First-principles data

- C–N cleavage step CN(ad) → C(ad) + N(ad) on Ir(111) initially covered with 5.8 × 10¹⁴ N atoms per cm², 1.03 nm² of surface per periodic cell: optB88-vdW//rev-vdW-DF2 (remark: not checked against measurements) ΔE_r (each adsorbed species calculated separately) 1.36 eV
- surface reaction NH* + O* → OH* + N* on the Rh(100) surface: RPBE//rev-vdW-DF2 (remark: not checked against measurements) ΔE_r (each adsorbed species calculated separately) 0.03 eV
- SiH4(ads) → SiH3(ads) + H(ads) on Me-amd-precovered (3.1 nm⁻²) Ru(0001), 1.59 nm² cell, Me-amd: N,N'-dimethylacetamidinate: optB88-vdW//rev-vdW-DF2 (remark: not checked against measurements; an adsorbed state may be short-lived; it may split as it lands) ΔE_r (each adsorbed species calculated separately) -0.77 eV
- AlCl2* + CuCl* -> AlCl3* + Cu* on Al/Cu-terminated θ CuAl2 (101): rev-vdW-DF2 (remark: this method puts whole depositions too far uphill) ΔE_r (each adsorbed species calculated separately) -0.18 eV
- reaction cyclo[CCCHCHCH]* → CCHCHCHC* on Al-terminated D023-ZrAl3(110): RPBE//rev-vdW-DF2 (remark: not checked against measurements) ΔE_r (each adsorbed species calculated separately) 0.65 eV
- *CH2NH2 → *CHNH2 + *H on Ni2Al3(10-11) (Al-terminated): r²SCAN+rVV10//rev-vdW-DF2 (remark: not checked against measurements) ΔE_r (each adsorbed species calculated separately) 0.47 eV
- splitting of RuH(PF3)2* into RuH(PF3)* + PF3* on the mixed aluminum/ruthenium-terminated RuAl(110) surface: rev-vdW-DF2 (remark: this method puts whole depositions too far uphill; a ligand is bound by another atom than usual) ΔE_r (each adsorbed species calculated separately) -0.79 eV